Computed values

1. bare tetragonal W2N(001), of the β-Mo2N type, reaction MoO2Cl2 → MoO2Cl* + Cl*, 1.46 nm² cell, gas at 10 Pa: transition-state theory on optB88-vdW//r2SCAN+rVV10 (remark: r2SCAN+rVV10 missed its lab check on sticking probabilities; a lower path may exist; its electronic state is in doubt; the slab has a lower form) E_a(from adsorbed state, 250 °C) in the Arrhenius rate law 0.44 eV, log10 of the forward rate constant from the adsorbed state (s⁻¹) at 250 °C 8.7, log10(forward TOF / s⁻¹) at 250 °C, without the back reaction 4.2
2. clean (100)-oriented TiN surface, reaction [C2F3O2]* + MoO2Cl2 → Cl* + [C2F3O2]MoO2Cl* at a full inhibitor layer of CF3COOH (bound by CF3COOH → C2O2F3* + ½ H2; 5.6 per nm²), 1.78 nm² cell, gas at 10 Pa: transition-state theory on rev-vdW-DF2//r2SCAN+rVV10 (remark: not checked against measurements; from a constrained structure, not a true saddle; with estimated vibrations) E_a(from adsorbed state, 400 °C) in the Arrhenius rate law 3.71 eV, log10 of the forward rate constant from the adsorbed state (s⁻¹) at 400 °C -17.2, log10 of the reaction probability per surface collision at 400 °C -33.2
3. amorphous SiO2 surface with an OH density of 4.1 nm⁻², reaction Mo(CO)6 → Mo(CO)5* + CO at a full inhibitor layer of bis(dimethylamino)dimethylsilane (bound by SiMe2(NMe2)2 + H* → SiC4H12N* + C2H7N; 2.1 per nm²), 1.45 nm² cell, gas at 10 Pa: transition-state theory on r2SCAN+rVV10 (remark: not checked against measurements; one patch of a glass that a learned potential made; the slab has a lower form; with estimated vibrations) E_a(from adsorbed state, 250 °C) in the Arrhenius rate law 1.54 eV, log10 of the attempt frequency for reaction from the adsorbed state in s⁻¹ at 250 °C 12.5, log10 of the forward rate constant from the adsorbed state (s⁻¹) at 250 °C -2.3, log10 of the reverse rate constant in s⁻¹ at 250 °C 9.6, Arrhenius desorption energy E_des of the gaseous product, T = 250 °C 0.07 eV, log10(A_des / s⁻¹) for the gaseous product at 250 °C 13.5
4. amorphous Si3N4 with 4.3 NH2 and 4.3 NH per nm², reaction N-H* + Ru(acac)3 → N-Ru(acac)2* + Hacac (Ru(acac)3 = tris(acetylacetonato)ruthenium), 2.33 nm² cell, gas at 10 Pa: transition-state theory on r2SCAN+rVV10 (remark: this method missed its lab check on sticking probabilities; its edge-sharing tetrahedra may be unusually reactive; one patch of a glass that a learned potential made; the slab has a lower form) E_a(from adsorbed state, 250 °C) in the Arrhenius rate law 1.63 eV, log10 of the attempt frequency for reaction from the adsorbed state in s⁻¹ at 250 °C 12.7, log10 of the forward rate constant from the adsorbed state (s⁻¹) at 250 °C -3.0, log10 of the reverse rate constant in s⁻¹ at 250 °C 7.9, log10 of the reaction probability per surface collision at 250 °C -13.0